Calculated properties

copper manganite (CuMn₂O₄) (space group P-1, triclinic)
functional: r²SCAN+U
mass per unit volume: 5.19 g/cm3
E_compound − E_competing phases: 55 meV atom⁻¹
lab value: CuMn2O4 (Fd-3m): density 5270 kg/m³

cuprite copper(I) oxide
functional: r²SCAN+U
total magnetic moment per atom: 0.00 μB per atom

BiVTa₂ (space group P4/mmm, tetragonal)
functional: r²SCAN+rVV10
volume per atom: 20.2 Å3/atom

Pb₄Sr₁₂Po₃Te₁₃ (space group Im-3m, cubic)
functional: r²SCAN+rVV10
volume per atom: 36.9 Å3/atom